formula	symmetry	case	theory	remark	result
Ir interstitial in a-La2Hf2O7	-	in charge state +1, mean value across supercells	r2SCAN meta-GGA	a learned potential made the glass	Bader atomic charge of Ir at the migration starting point 0.41 e; M_tot at the migration IS 0.0 μ_B; dNN(Ir) in the initial state of migration 2.04 Å; E_strain(IS) of the amorphous host, migration 1.41 eV
Ir interstitial in a-TiO2	-	in charge state +1, mean value across supercells	r2SCAN meta-GGA	a learned potential made the glass	Bader atomic charge of Ir at the migration starting point 0.73 e; M_tot at the migration IS 0.0 μ_B; dNN(Ir) in the initial state of migration 1.97 Å; E_strain(IS) of the amorphous host, migration 1.33 eV
an extra Ir atom in amorphous Y2Si2O7	-	charge +2, mean over cells' lowest sites	r2SCAN meta-GGA	a learned potential made the glass	Bader effective charge of Ir, positive for electron loss 0.93 e; net spin moment 1 μ_B
uncovered (111) face of iridium	-	surface Ir atom (bonded to 9 Ir, and to C and Ni of the adsorbate; 0.2 Å above the adsorbate-free surface's top heavy atom; one of 2 alike) beside the adsorbed product of the step Ni(CO)4 → Ni(CO)3* + CO*, at a coverage of 0.98/nm²	r²SCAN on r²SCAN+rVV10 geometries	the product may have lower forms	initial-state Bader charge of Ir (no core hole) 0.04 e; q_Bader(Ir) with the core hole (hole charge included) -0.12 e
V2N	P-31m, no. 162	interstitial Ir (Ir_i) diffusion	r2SCAN meta-GGA	-	Q_Bader(Ir), lowest-energy state -1.86 e; Ir magnetic moment in the lowest-energy configuration 0 μ_B; ground-state relaxation volume 20.0 Å^3; shortest Ir–V interatomic distance in the most stable configuration 2.20 Å
α-cristobalite SiO2(101) with 4.9 Q³ silanols/nm²	-	Ir atom (in C6H8Ir; bonded to 4 C, and to O of the surface) of the adsorbed product of the step O-H* + Ir(MeCp)(chd) → O-Ir(chd)* + MeCpH (chd = 1,3-cyclohexadiene), at a coverage of 0.61/nm²	r²SCAN on r²SCAN+rVV10 geometries	the product may have lower forms	initial-state Bader charge of Ir (no core hole) 0.53 e; q_Bader(Ir) with the core hole (hole charge included) 0.60 e; Bader electrons gained by the adsorbate upon core-hole creation (overestimates the charge transfer) 0.20
ZrC	Fm-3m, no. 225	Ir diffusion by exchange with a vacancy, replacing zirconium, with a zirconium-site vacancy as its partner	r2SCAN meta-GGA	-	Q_Bader(Ir), lowest-energy state -0.15 e; Ir magnetic moment in the lowest-energy configuration 0 μ_B; ground-state relaxation volume -8.8 Å^3; shortest Ir–C interatomic distance in the most stable configuration 2.11 Å
RuSi	Pm-3m, no. 221	interstitial Ir (Ir_i) diffusion	r2SCAN meta-GGA	-	Bader atomic charge of iridium in the transition-state configuration -1.39 e; μ(Ir) at the transition state 0 μ_B; defect relaxation volume in the saddle-point configuration 30.3 Å^3; shortest Ir–Si separation in the transition-state geometry 2.46 Å; shortest Ir–Ru separation in the transition-state geometry 2.68 Å
TiC	Fm-3m, no. 225	Ir diffusion by exchange with a vacancy, replacing titanium, with a titanium-site vacancy as its partner	r2SCAN meta-GGA	-	Q_Bader(Ir), lowest-energy state 0.23 e; Ir magnetic moment in the lowest-energy configuration 0 μ_B; ground-state relaxation volume -2.3 Å^3; shortest Ir–C interatomic distance in the most stable configuration 2.11 Å
Ru2Al3	I4/mmm	Ir on Ru's site	r2SCAN meta-GGA	-	QTAIM atomic charge q(Ir) -3.32 e; magnetic moment on the Ir atom 0 μ_B; relaxation volume 0.2 Å^3; minimum Ir-Al distance 2.53 Å; minimum Ir-Ru distance 3.02 Å